Simulation summary

atomic Br adlayer on Mo(110), supercell area of 1.12 nm² by rev-vdW-DF2 => work function (8.0 per nm²) 4.31 eV, mean Bader charge per adsorbate (8.0 per nm²) -0.47 e, work function (8.9 per nm²) 4.28 eV, mean Bader charge per adsorbate (8.9 per nm²) -0.46 e, work function (10.7 per nm²) 5.10 eV, mean Bader charge per adsorbate (10.7 per nm²) -0.41 e